Computed values

Compound  System  Method  Remark  Result
F diffusion along the coincidence interface of Mo(110) with Si-terminated 3C-SiC(111)  6:5 lattice match, 19.5° rotation, strains of 2.3% and 0.2% in SiC  r2SCAN  this method missed its lab check; an idealized interface  energy of substitutional F above the most favourable F configuration there 0.27 eV; relative stability of the F interstitial (energy above the lowest-energy F state there) 0.00 eV
fluorine diffusion along the CSL heterointerface of W(110) and N-terminated TiN(111)  14:13 lattice match, 0.8° rotation, strains of 0.8% and -2.2% in TiN  r2SCAN  this method missed its lab check; an idealized interface  energy of substitutional F above the most favourable F configuration there 0.00 eV; energy of the F–vacancy complex on W sites above the most stable F configuration there 0.94 eV